C (Fd-3m), C-site Ti impurity at the 30-degree Shockley partial dislocation, Burgers vector 1/6⟨112⟩, line along ⟨110⟩, glide plane (111), core structure: glide set, with its core atoms paired along the line, one defect per 10.1 Å of line | r²SCAN | distance between Ti and its closest neighboring atom at the core, charge 0: 1.86 Å | net atomic charge of Ti at the dislocation core from Löwdin population analysis, charge state 0: 0.93 e | distance of the lowest-energy site from the dislocation core centre, charge state 0: 1.9 Å | excess Voronoi volume of its most stable site in the clean dislocation core, for charge state 0: 8.4 %